Crystal & Symmetry & Functional & Remark & Energy of formation [eV/atom] \\
\hline
K$_2$PBr$_5$ & I4mm & mBEEF & - & -1.19 \\
TiNb$_2$Pt & Ama2 & PET-OMAD-S (machine-learned potential) & - & -0.53 \\
Tl$_2$PbGeBr$_6$ & R3 & SevenNet-l3i5 (machine-learned potential) & - & -0.88 \\
Cs$_2$Na$_2$TiTe$_4$ & C222 & TM & doubtful: it includes the strain energy of another functional's geometry & -0.95 \\
Mo$_2$AlRh & I4/mmm & optPBE-vdW & - & -0.32 \\
Cd4BeSeTe4 & I-4m2 & LDA & - & -0.36 \\
Zn$_2$SnSe$_4$ & I$\bar{4}$ & OFR2 & - & -0.57 \\
PtNi$_4$Al$_5$ & P4/mmm & PBEsol & - & -0.72 \\
Nb$_4$CN$_3$ & Fmm2 & HSE06 & - & -1.04 \\
LaTaN2O & Ima2 & r2SCAN & - & -2.21 \\
Pb$_3$Cd$_2$S$_2$Se$_3$ & R3m & PBEsol & - & -0.52 \\
Sc$_3$CoAl$_3$SiGe & P$\bar{6}$ & HSE06 & - & -0.75 \\
BaSr$_3$Te$_4$ & Pm$\bar{3}$m & PBEsol+D3 & - & -1.84 \\
Na$_2$Li$_4$AcScP$_4$ & C2/m & PBEsol & - & -0.83 \\
Al$_3$N$_2$Sb & P3m1 & RPA@r²SCAN & - & -0.87 \\
Zr2TiSe3H3I3 & Cm & MS-B86bl & doubtful: it includes the strain energy of another functional's geometry & -0.84 \\
Y$_3$AlSb$_4$ & R3m & SevenNet-0 (machine-learned potential) & - & -0.48 \\
NaInI$_4$ (sodium tetraiodoindate) & I$\bar{4}$ & PBEsol & doubtful: it relaxed to a cell whose proportions differ from the given one's by over 8% & -0.92 \\
MgCdSSe & Pmm2 & PBEsol & - & -0.94 \\
TiHf$_3$ & P4/mmm & MACE-MPA-0 (machine-learned potential) & - & 0.15 \\
Au6LiAg & Cmmm & AM05 & doubtful: it includes the strain energy of another functional's geometry & -0.17 \\
Li$_2$CdTi$_6$C$_3$ & Cm & HSE06 & - & -0.54 \\
MgCd$_3$Zn$_2$Se$_6$ & P3m1 & r2SCAN & - & -0.88 \\
Ba2Ca2As2O & I4/mmm & LDA & doubtful: it includes the strain energy of another functional's geometry & -1.86 \\